Al-decorated Σ5 (310)[001] symmetric tilt grain boundary in bcc W, substitutional (W replaced), solute loading 3.15 atoms per nm²; r²SCAN; nearest-neighbor Al-W distance (shortest): 2.57 Å; Q_Bader of solute Al: 1.59 e; GB expansion along the plane normal, referenced to the clean GB: -0.04 Å